According to r2SCAN+U, orthorhombic vanadium(III) orthophosphate (VPO₄) (Pnma) has an electron effective mass along c of 3.6 m0 and an effective electron mass in the b direction of 13 m0.
According to r2SCAN+U+rVV10, monoclinic Fe₂TlRbI₈ (C2/m) has an effective electron mass in the b direction of 6.0 m0, an electron effective mass at 12° from the c axis of 13 m0 and a me* (12° from a*) of 35 m0.